Computed values

## Nb2Tl5S4Br9 in C2/m, Pb substituting for Tl (6-fold site), 1 in 10
rev-vdW-DF2 results
remark: doubtful: it includes the strain energy of another functional's geometry
substitution energy: 1.03 eV

## Ta$_3$NbRu$_4$ in P4/mmm, Pt$_{\mathrm{Ru}}$ (site 4 of 4), with 6.25% platinum
r²SCAN+SOC results
density of states within about 0.4 eV of the Fermi energy: 0.740 states/eV per atom